crystal; space group; case; functional; mean distance to the nearest neighbour [Å]; shortest distance from Pd to its first shell of neighbours [Å]; longest distance from Pd to its first shell of neighbours [Å]
Pd-Au-Sn compound PdAuSn2; P-3m1; +2% uniaxial strain along [0001], other dimensions held; PBEsol; 2.773; 2.751; 2.851